Computed values

Crystal & Space group & Case & Functional & Work function [eV] \\
\hline
tetragonal Ti2TaSn & P4/mmm, No. 123 & (110) surface plane, 7.2 Å thick layer & DFT-PBEsol & 4.50 \\
orthorhombic TaV5W6 & Immm, No. 71 & (001) surface plane, 13.0 Å thick layer & DFT-HSE06 & 4.93 \\